According to RPBE//rev-vdW-DF2, the elementary step NiCl2* → NiCl* + Cl* on NiSi(111) (Ni/Si termination, N(CH3)2 precoverage 3.5 nm⁻²) (1.16 nm² cell) (remark: the layer rearranges into a higher form than its reference, and a lower one may exist) has an activation energy of the reverse reaction from the separately adsorbed products of 1.53 eV, a transition-state energy relative to the gas-phase reactant of -1.09 eV and a change in transition-state energy from the clean surface, with both energies relative to the gas of 1.67 eV.
At the r2SCAN+rVV10 + harmonic transition-state theory on rescaled rev-vdW-DF2 geometries and vibrations level, boron in-diffusion at the ferromagnetic nickel(100) surface (1.8 B atoms/nm², from its most stable site on the surface to that up to 2.15 Å deep) (remark: not checked against measurements) shows a base-10 logarithm of the rate constant in s⁻¹ at 200 °C of 2.3, a base-10 logarithm of the rate constant in s⁻¹ at 300 °C of 4.2 and a base-10 logarithm of the rate constant in s⁻¹ at 400 °C of 5.5.